Computed values

At the r2SCAN meta-GGA level, the (101) face of alpha-cristobalite GeO2 [#92] (O-terminated, with O and Ge beneath, from the bulk band edges) shows an electron affinity χ of 4.54 eV. According to r²SCAN with HSE06 band edges, Se on Ga's site in Ga2GeSe [I-42d] (in the growth that favours it most) has a formation energy ΔE_f with the Fermi level at the center of the bandgap of 2.65 eV. According to r2SCAN meta-GGA, the (10-10) face of Ga1 La3 Mn1 S7 [#173] (S-terminated, with S and La beneath) has an on-site magnetic moment μ of the outermost Mn atoms of 4.20 Bohr magnetons. At the DD-RSH-CAM level, W_Zn in O4 W1 Zn2 [#15] shows an acceptor ionization energy (−1/0) of 1.67 eV, a charge-state transition level (−1/0) under the CBM of 0.44 eV, a charge-state transition level (−4/−1) referenced to the VBM of 1.93 eV and a charge-state transition level (−4/−1) under the CBM of 0.19 eV. At the HSE06 hybrid DFT level, the (102) face of Ba1 Bi2 Nb2 O9 [#139] (NbO3-terminated, with Bi beneath, from the bulk band edges) shows an electron affinity χ of 2.42 eV. According to r²SCAN+rVV10 with HSE06 band edges, As_Ge in Ge2 Se1 Te1 [#160] (3a (0, 0, 0.17), allowed μ_i giving the lowest defect ΔH_f) has a formation energy ΔE_f with the Fermi level at the center of the bandgap of 0.15 eV. According to r²SCAN with HSE06 band edges, interstitial Cr in RbBiCr4O14 [P21/c] (remark: further charges may be stable) has a charge-state transition level (+4/+5) referenced to the VBM of 1.01 eV, a charge-state transition level (+4/+5) under the CBM of 2.42 eV, a charge-state transition level (+2/+4) referenced to the VBM of 1.48 eV, a charge-state transition level (+2/+4) under the CBM of 1.94 eV, a charge-state transition level (+1/+2) referenced to the VBM of 1.89 eV and a charge-state transition level (+1/+2) under the CBM of 1.53 eV. According to r²SCAN+rVV10, NdTe2Se [Cmcm] has a DOS at E_F with SOC of 0.17 per eV per atom.